When Ag2BaSe4Si (tetragonal, I-42m) is measured, the band gap is 1.83 eV. Within r²SCAN+rVV10, Ag2BaSe4Si (space group Ama2, orthorhombic) is found to have a theoretical energy gap of 1.73 eV.
cesium copper neptunium sulfide (CsCuNpS3) (space group Cmcm, orthorhombic) was studied in DFT (r2SCAN), where its theoretical energy gap equals 0.91 eV.
titanium oxide (Ti8O15) (space group C2/m, monoclinic) was studied in DFT (r2SCAN), where its theoretical energy gap equals 0.25 eV.
ScTiN (space group P-3m1) was studied in DFT (r2SCAN), where its theoretical energy gap equals 0.00 eV.